Calculated properties

- low-density non-crystalline InGaZnO4 (mass density 4.75 g/cm³), In atom (bonded to 5 O at 2.06 to 2.26 Å), defect-free, melt-quenched sample 6: HSE06 on r²SCAN geometries (remark: such values missed their lab check, which had only other elements; a learned potential made the glass) quadrupole coupling C_Q of ¹¹⁵In 336 MHz
- B substituting for Si at the (110) twin boundary in MnP-type NiSi, substituting on the most compressed Si site, one solute atom per 0.68 nm²: DFT-r2SCAN (remark: not checked against measurements) segregation energy from a substitutional site in bulk NiSi (negative if bound) -0.01 eV